DFT results

[PET-OMat-S+D3(BJ) (machine-learned potential)] delafossite InAgO2, -2% strain applied along the [11-20] axis: E(ε) − E(0) = 2.427 meV/atom, uniaxial stress (tension positive) = -2.628 GPa
[vdW-DF3-opt1] AlCu2Ag [P4/mmm, #123]: volume per atom = 13.5 Å³ per atom
[MS1] ordered Hg0.75Zn0.25S [P-43m, #215]: ΔEf = -0.28 eV per atom
[HSE06 hybrid DFT] ordered Cd0.2Zn0.8S0.8Te0.2 [R3m, #160], in the unit cell of MgZn4S4Te: calculated Eg^dir = 1.076 eV
[PET-OMat-S (machine-learned potential)] ordered Sn0.4Si0.6 [Cm, #8]: ΔEf = 0.14 eV per atom
[HSE06 hybrid DFT] CsSiO6I [P312]: lowest optical-branch frequency at the BZ center (negative for an imaginary mode) = 52.26 cm⁻¹
[r2SCAN meta-GGA] Ni2ZnCa2 [Immm, #71], biaxially strained by -0.8% in the (100) plane: lattice parameter a = 4.157 Å, unit cell dimension b = 5.199 Å, unit-cell parameter c = 8.674 Å, theoretical density = 4.657 g/cm³, mean nearest-neighbour distance = 2.658 Å, min. Zn–1NN distance = 2.467 Å
[mBEEF] Al3Zr2Hf2 [P6/mmm, #191]: volume per atom = 19.1 Å³ per atom
[DFT-LDA] ZnLiP [P4/nmm, #129]: hole effective mass mh* harmonically averaged over directions = 0.318 mₑ
[r2SCAN meta-GGA] InZnAuBa [R3m, #160]: volume per atom = 27.8 Å³ per atom
[DFT (PBEsol)] CoCuGa2 [I-4m2]: volume per atom = 12.3 Å³ per atom
[r2SCAN+SOC] AlLaTe2 [Pm, #6], -1.2% strain applied along the [001] axis: volume per atom = 29.6 Å³ per atom
[DFT (PBEsol)] ordered MgS0.2Se0.8 [R3m, #160]: effective mass of electrons = 0.20 mₑ
[PET-MAD-S 1.6 (machine-learned potential)] AlIn2PAs2 [P3m1, #156]: compression modulus = 64 GPa
[PET-MAD-S 1.6 (machine-learned potential)] Sc4GaN5 [R-3m]: second-order elastic constant C44 = 121.4 GPa, Poisson's ratio (Hill) = 0.234, polycrystalline longitudinal elastic wave velocity vl = 8.997 km s⁻¹, polycrystalline transverse sound velocity = 5.302 km s⁻¹, Debye temperature (elastic) = 789.7 K
[DFT (PBEsol)] NiIrCoAl [Pmmm, #47]: magnetic moment per atom = 0.37 μB/atom